orthorhombic FKO₄ScV (Pna2₁) was studied in DFT-HSE06, where its calculated bandgap equals 5.09 eV.
Within GW (G0W0@r2SCAN), orthorhombic GeKNbO₅ (Pna2₁) (start: r²SCAN) is found to have a calculated bandgap of 5.84 eV.
tetragonal Cu₃NaSe₄Ti (P4̄2₁m) was studied in DFT-HSE06, where its calculated bandgap equals 2.31 eV.
orthorhombic Al₅HfSiTi (Pmm2) was studied in DFT-r2SCAN, where its calculated bandgap equals 0.00 eV.
tetragonal BeS₂Zn (I4̄2d) was studied in DD-r2SCANH with spin-orbit coupling, where its calculated bandgap equals 4.68 eV.
tetragonal AlBe₂CuS₄ (I4̄) was studied in DFT-HSE06, where its calculated bandgap equals 3.45 eV.
monoclinic As₅BSi₃ (C2/m) was studied in DFT-HSE06, where its calculated bandgap equals 0.90 eV.
rhombohedral Se₃Te₃ (R3) was studied in DFT-HSE06, where its calculated bandgap equals 1.28 eV. Measurements on Se0.5Te0.5 (alloy, P3121) find an optical gap of 0.75 eV (approximate, nominal composition, optical absorption).
triclinic CrMnO₆V (P1̄) was studied in r2SCAN+U, where its calculated bandgap equals 1.32 eV.
niningerite (magnesium sulfide) was studied in evGW0, where its calculated bandgap equals 4.94 eV.
Within DFT-HSE06, TlCu2SbS4 (C222) is found to have a calculated bandgap of 0.87 eV.
Within DFT-HSE06, Rb4Cd7In3Sb13 (R3m) is found to have a calculated bandgap of 1.08 eV.
Within DFT-HSE06, pyrochlore yttrium hafnate is found to have a calculated bandgap of 4.80 eV.
cubic Mg₈Pd₉Sn₈ (F4̄3m) was studied in DFT-r2SCAN, where its calculated bandgap equals 0.00 eV.
orthorhombic ordered Sn₀.₇₅Ge₀.₂₅O₂ (Immm) was studied in DFT-HSE06, where its calculated bandgap equals 2.84 eV.
trigonal Ga₇N₆ (P3m1) was studied in DFT-r2SCAN, where its calculated bandgap equals 0.00 eV.
Within DFT-HSE06, orthorhombic silicon diarsenide is found to have a calculated bandgap of 1.74 eV.
ε-indium sulfide was studied in DD-r2SCANH with spin-orbit coupling, where its calculated bandgap equals 1.79 eV. Experimentally, In2S3 (β, I41/amd) has a band gap of 2.0 eV.
Within DFT-HSE06, KZr2Ni2BiSb2 (P3m1) is found to have a calculated bandgap of 0.20 eV.
Within evGW0, triclinic Al₃La₃LiSe₁₄Y₃ (P1) is found to have a calculated bandgap of 2.90 eV.
Within r2SCAN+rVV10, tetragonal In₂P₄SnZn (I4̄2m) is found to have a calculated bandgap of 1.10 eV.
Within an optimally tuned hybrid with spin-orbit coupling, monoclinic K₂Mg₃Te₄ (Pm) is found to have a calculated bandgap of 3.89 eV.
Within r2SCAN+rVV10, tetragonal AlInMgTe₄ (I4̄) is found to have a calculated bandgap of 1.75 eV.
Within DFT-PBEsol, Rh5SnSi2 (I4/mcm) is found to have a calculated bandgap of 0.00 eV.